Calculated properties

Q: What does r²SCAN give for Cu15AuAl4 in P4/mmm?
A: The energy width ΔE of the hyperbolic window is 0.00 eV and the avg. Im ε$_{inter}$ for λ from 800 to 2500 nm is 21.

Q: What does r²SCAN give for La4Pt2In5 in P2/m?
A: The energy width ΔE of the hyperbolic window is 0.00 eV and the avg. Im ε$_{inter}$ for λ from 800 to 2500 nm is 41.

Task: estimate the r²SCAN result for Au$_{8}$Ca$_{3}$Si$_{3}$ in C2/m.
Answer: energy width ΔE of the hyperbolic window 0.00 eV and avg. Im ε$_{inter}$ for λ from 800 to 2500 nm 39

Q: What does r²SCAN give for Mo$_{3}$V$_{8}$ in C2/m?
A: The energy width ΔE of the hyperbolic window is 0.00 eV and the avg. Im ε$_{inter}$ for λ from 800 to 2500 nm is 45.

Q: What does r²SCAN give for TiNi6Al5 in Immm?
A: The energy width ΔE of the hyperbolic window is 0.00 eV and the avg. Im ε$_{inter}$ for λ from 800 to 2500 nm is 34.

Task: estimate the r²SCAN result for CrNi6Cu in P4/mmm.
Answer: energy width ΔE of the hyperbolic window 0.00 eV and avg. Im ε$_{inter}$ for λ from 800 to 2500 nm 71

Task: estimate the r²SCAN result for CaHf2Pt2 in I4/mmm.
Answer: energy width ΔE of the hyperbolic window 0.00 eV and avg. Im ε$_{inter}$ for λ from 800 to 2500 nm 31

Q: What does r²SCAN give for ordered Ba$_{0.5}$Ca$_{0.5}$Zn in Amm2?
A: The energy width ΔE of the hyperbolic window is 0.00 eV and the avg. Im ε$_{inter}$ for λ from 800 to 2500 nm is 33.

Q: What does r²SCAN give for Al$_{5}$Mg in Amm2?
A: The energy width ΔE of the hyperbolic window is 0.00 eV and the avg. Im ε$_{inter}$ for λ from 800 to 2500 nm is 94.

Task: estimate the r²SCAN result for IrRh$_{2}$S$_{6}$ in C2/m.
Answer: energy width ΔE of the hyperbolic window 0.10 eV and avg. Im ε$_{inter}$ for λ from 800 to 2500 nm 12

Q: What does r²SCAN give for Ga$_{6}$Au$_{2}$Ca in P4/mmm?
A: The energy width ΔE of the hyperbolic window is 0.00 eV and the avg. Im ε$_{inter}$ for λ from 800 to 2500 nm is 65.

Task: estimate the r²SCAN result for CaPdSn in Pnma.
Answer: energy width ΔE of the hyperbolic window 0.00 eV and avg. Im ε$_{inter}$ for λ from 800 to 2500 nm 33

Q: What does r²SCAN give for Ga$_{4}$Cu$_{3}$MgY$_{2}$ in P$\bar{4}$m2?
A: The energy width ΔE of the hyperbolic window is 0.00 eV and the avg. Im ε$_{inter}$ for λ from 800 to 2500 nm is 29.

Q: What does r²SCAN give for Ga$_{3}$Ir$_{2}$Sr$_{4}$ in C2/m?
A: The energy width ΔE of the hyperbolic window is 0.00 eV and the avg. Im ε$_{inter}$ for λ from 800 to 2500 nm is 29.

Q: What does r²SCAN give for SnZn$_{5}$Sr$_{2}$ in Cmcm?
A: The energy width ΔE of the hyperbolic window is 0.00 eV and the avg. Im ε$_{inter}$ for λ from 800 to 2500 nm is 40.

Q: What does r²SCAN give for SrCoZn in Imma?
A: The energy width ΔE of the hyperbolic window is 0.00 eV and the avg. Im ε$_{inter}$ for λ from 800 to 2500 nm is 33.

Task: estimate the r²SCAN result for NiFe$_{2}$ in Immm.
Answer: energy width ΔE of the hyperbolic window 0.00 eV and avg. Im ε$_{inter}$ for λ from 800 to 2500 nm 22

Task: estimate the r²SCAN result for ordered Zr$_{0.5}$Ti$_{0.5}$Mo$_{7}$ in Cmmm.
Answer: energy width ΔE of the hyperbolic window 0.00 eV and avg. Im ε$_{inter}$ for λ from 800 to 2500 nm 43

Task: estimate the r²SCAN result for Al$_{5}$Pt$_{2}$Y in Immm.
Answer: energy width ΔE of the hyperbolic window 0.00 eV and avg. Im ε$_{inter}$ for λ from 800 to 2500 nm 27

Task: estimate the r²SCAN result for In$_{2}$Ba$_{3}$Si$_{2}$ in Immm.
Answer: energy width ΔE of the hyperbolic window 0.25 eV and avg. Im ε$_{inter}$ for λ from 800 to 2500 nm 9.9

Q: What does r²SCAN give for GaRuNb in P6$_{3}$/mmc?
A: The energy width ΔE of the hyperbolic window is 0.00 eV and the avg. Im ε$_{inter}$ for λ from 800 to 2500 nm is 42.

Q: What does r²SCAN give for Ag$_{6}$Mg$_{5}$Ca in Immm?
A: The energy width ΔE of the hyperbolic window is 0.00 eV and the avg. Im ε$_{inter}$ for λ from 800 to 2500 nm is 44.

Task: estimate the r²SCAN result for Zn$_{2}$Ag$_{2}$Sr in I4/mmm.
Answer: energy width ΔE of the hyperbolic window 0.00 eV and avg. Im ε$_{inter}$ for λ from 800 to 2500 nm 32

Task: estimate the r²SCAN result for Au$_{2}$MgBa in Pnma.
Answer: energy width ΔE of the hyperbolic window 0.00 eV and avg. Im ε$_{inter}$ for λ from 800 to 2500 nm 35

Task: estimate the r²SCAN result for MgZr2 in I4/mmm.
Answer: energy width ΔE of the hyperbolic window 0.00 eV and avg. Im ε$_{inter}$ for λ from 800 to 2500 nm 38

Task: estimate the r²SCAN result for MnNi4Zn3 in R-3m.
Answer: energy width ΔE of the hyperbolic window 0.00 eV and avg. Im ε$_{inter}$ for λ from 800 to 2500 nm 21

Task: estimate the r²SCAN result for ScMg2Pd2 in C2/m.
Answer: energy width ΔE of the hyperbolic window 0.00 eV and avg. Im ε$_{inter}$ for λ from 800 to 2500 nm 36

Task: estimate the r²SCAN result for AuNiTi in I4mm.
Answer: energy width ΔE of the hyperbolic window 0.10 eV and avg. Im ε$_{inter}$ for λ from 800 to 2500 nm 15

Task: estimate the r²SCAN result for BaPdPtAl2 in P4/nmm.
Answer: energy width ΔE of the hyperbolic window 0.00 eV and avg. Im ε$_{inter}$ for λ from 800 to 2500 nm 36

Q: What does r²SCAN give for BiInAu$_{4}$Sb$_{2}$ in I4/mmm?
A: The energy width ΔE of the hyperbolic window is 0.00 eV and the avg. Im ε$_{inter}$ for λ from 800 to 2500 nm is 51.

Task: estimate the r²SCAN result for GaIn$_{11}$Ba in C2/m.
Answer: energy width ΔE of the hyperbolic window 0.00 eV and avg. Im ε$_{inter}$ for λ from 800 to 2500 nm 87

Q: What does r²SCAN give for Al$_{3}$Cu$_{8}$Y$_{3}$ in Immm?
A: The energy width ΔE of the hyperbolic window is 0.00 eV and the avg. Im ε$_{inter}$ for λ from 800 to 2500 nm is 54.